DFT results

Within DFT-r2SCAN, the (110) surface of Ge2N2O (Cmc21) (19.7 Å thick layer) is found to have an average nearest-neighbour interatomic distance of 1.780 Å, a distance between the top and bottom atomic planes of the slab of 18.09 Å and a minimum nearest-neighbour distance of 1.722 Å. Within PBE+D3(BJ), a two-dimensional crystal of MoSSe (P-3m1) (thickness of 3 layers) is found to have a cleavage energy of 0.57 J/m². Within DFT (LDA), NbTaLiNaO6 (R3) (remark: doubtful: it includes the strain energy of another functional's geometry) is found to have an E_f of -2.90 eV/atom. A Sn-on-Sb substitution in zirconium nickel antimonide Zr3Ni3Sb4 (I-43d) (doped with 12.5% tin) was studied in DFT (LDA), where its calculated energy gap between occupied and unoccupied states equals 0.000 eV.